bare AlN(10-10), O atom (in CH3O; bonded to C, and to Al of the surface) of reacted MeOH (split into CH3O (on Al) and H (on N)), coverage 1.08 per nm² by PBEsol ΔSCF on r2SCAN+rVV10 geometries (remark: not checked against measurements; other products may be lower) => ΔBE(O 1s) vs. O bonded to H and C in MeOH(g) -3.60 eV
low-density non-crystalline InGaZnO4 (mass density 5.24 g/cm³), O atom (of a hydroxyl; neighbours Ga at 1.86 Å (which has 4 O), Zn at 1.92 Å (4 O); H at 0.982 Å; 0.98 Å from the defect) at interstitial H (charge +1; as a hydroxyl; nearest metals Ga at 2.4 Å, Zn at 2.4 Å, In at 3.1 Å, Ga at 3.3 Å and Ga at 3.3 Å) by LAK ΔSCF on r2SCAN geometries (remark: a learned potential made the glass; without the cell's charged background, about 0.2 eV higher per unit of positive charge) => O 1s core-level binding energy shift relative to the O average in the defect-free film 1.70 eV
amorphous Ga-Zn mixed oxide with a molar Ga-to-Zn ratio of 1:5, O atom (neighbours Ga at 1.85 Å (which has 4 O), Zn at 1.88 Å (4 O), Zn at 1.91 Å (4 O)), pristine structure from quench run 2 by r2SCAN ΔSCF (remark: not checked against measurements; a learned potential made the glass) => O 1s core-level binding energy shift relative to the O average in the defect-free film -0.05 eV
In-Ga-Zn oxide (amorphous, 2:2:1 metal atomic ratio), O atom (neighbours Zn at 1.94 Å (which has 4 O), Ga at 1.98 Å (5 O), Ga at 2.00 Å (5 O), In at 2.36 Å (6 O)), pristine structure from quench run 4 by LAK ΔSCF on r2SCAN geometries (remark: not checked against measurements; a learned potential made the glass) => O 1s core-level binding energy shift relative to the O average in the defect-free film 0.34 eV
bilayer of a-HfO2 on top of a-Al2O3, O atom (bonded to 1 Al at 1.83 Å and 2 Hf at 2.06 to 2.12 Å; 1.6 Å from the defect's centre; 1.3 Å into the amorphous HfO2 from the interface) at an O vacancy (charge +2; 1.7 Å into the amorphous HfO2 from the interface) in a stack by PBEsol ΔSCF on HSE06 geometries (remark: atoms' shifts narrowly missed their lab check; one small model of the interface; includes a wider rearrangement of the stack) => E_B − ⟨E_B⟩ for O 1s (average taken inside the amorphous HfO2 without the defect) 0.87 eV, initial-state (IS) core-level shift ΔE_IS of O 1s, with the mean binding energy inside the defect-free amorphous HfO2 taken as zero 0.58 eV, O 1s final-state shift, referenced to the mean peak position in the interior of the pristine amorphous HfO2 0.29 eV
SiO2-covered Si(110), O atom (bonded to 2 Si at 1.62 to 1.63 Å with an angle of 131°; 5.9 Å into the amorphous SiO2 from the interface) in a stack by HSE06 ΔSCF (remark: atoms' shifts narrowly missed their lab check; one small model of the interface) => ΔE_B(O 1s) referenced to the average line position inside the a-SiO2 layer 0.09 eV
Mo(110)-(2×1)-O (θ = 1/2, 3-fold hollow sites), O atom (bonded to C, and to 3 Mo of the surface) of intact adsorbed hexafluoroacetylacetone (enol), areal coverage of 0.89 per square nanometer by PBEsol ΔSCF on r2SCAN+rVV10 geometries (remark: not checked against measurements; at best metastable, as a reacted form is lower) => core-level O 1s binding-energy shift (relative to O bonded to C in gaseous Hhfac, after adding the adsorbate-free surface's work function) -1.40 eV
bare Cu(111), O atom (in O2; bonded to O, and to Cu of the surface) of reacted O3 (split into O2 (on Cu) and O (on Cu)), coverage 1.14 per nm² by RPBE ΔSCF on r2SCAN+rVV10 geometries (remark: not checked against measurements; other products may be lower) => O 1s XPS BE shift (ref. O bonded to O in O3 gas, adsorbate-free surface WF added) -7.00 eV